| Crystal | Space group | System | Theory | Result |
|---|---|---|---|---|
| Na2LiCuTe2 | Ibam, orthorhombic | - | DFT (PBE) | calculated density 4.28 g/cm3; energy relative to competing phases 14 meV per atom; E_coh 2.76 eV atom⁻¹ |
| Cr6NiPt | Pm-3, cubic | spin-restricted | r2SCAN meta-GGA | calculated density 9.89 g/cm3; E_coh 3.66 eV atom⁻¹; N(EF) 1.48 per eV per atom |